| formula | case | method | remark | length of the new Ru-O bond in the product [Å] |
|---|---|---|---|---|
| bare amorphous HfO2 | reaction Ru(dmbd)(CO)3 → Ru(dmbd)(CO)2* + CO (Ru(dmbd)(CO)3 = tricarbonyl(2,3-dimethylbutadiene)ruthenium), 1.19 nm² cell | r²SCAN+rVV10 | one patch of a glass that a learned potential made | 2.15 |
| native cobalt oxide, modelled as wurtzite CoO(0001) with 5.7 bridging OH/nm² | reaction Ru(PhEt)(Et-chd) → Ru(PhEt)* + Et-chd (Ru(PhEt)(Et-chd) = (1-ethyl-1,4-cyclohexadiene)(ethylbenzene)ruthenium), cell footprint 1.40 nm² | r²SCAN+rVV10 | - | 2.10 |
| α-cristobalite SiO2(101) with 4.9 single silanols per nm² | reaction Ru(tmm)(CO)3 → Ru(tmm)(CO)2* + CO (Ru(tmm)(CO)3 = tricarbonyl(trimethylenemethane)ruthenium), 1.63 nm² cell | r²SCAN+rVV10 | - | 2.28 |
| hydroxylated rutile SnO2(110) carrying 4.7 terminal OH per nm² and 4.7 bridging OH per nm² | reaction Ru(dmbd)(CO)3 → Ru(dmbd)(CO)2* + CO (Ru(dmbd)(CO)3 = tricarbonyl(2,3-dimethylbutadiene)ruthenium), cell footprint 1.29 nm² | r²SCAN+rVV10 | sensitive to the slab's thickness | 2.25 |